Computed values

We ran r2SCAN on orthorhombic CaRu₂Ge₂ (space group Fddd, orthorhombic) and found that its electric field gradient Vzz at Ca is -2.46 ×10²¹ V/m², its EFG asymmetry (Ca) is 0.99, its Ca quadrupolar coupling constant CQ (absolute value) is 2.42 MHz, its highest nuclear quadrupole resonance frequency of calcium is 0.465 MHz, its electric field gradient Vzz at Ru is 9.19 ×10²¹ V/m² and its EFG asymmetry (Ru) is 0.01.